compound & space group & case & functional & valence band maximum below the vacuum level [eV] \\
\hline
As$_2$Te$_3$(11$\bar{2}$0) & #185 & - & r2SCAN+rVV10 & 4.93 \\
GeS2 & Fd-3m & (100) surface & r2SCAN & 6.31 \\
Tl$_6$Se$_2$S(20$\bar{1}$) & #12 & - & r2SCAN+rVV10 & 4.13 \\
BeNi$_3$O$_4$(11$\bar{2}$0) & #160 & - & r2SCAN & 4.80 \\
ZrO$_2$(100) & #129 & - & r2SCAN & 7.27 \\
GeTc2O6 & P-31m & (10-12) surface & r2SCAN & 6.41 \\
FeWO4Cl & P4/nmm & (001) surface & r2SCAN+U+rVV10 & 8.59 \\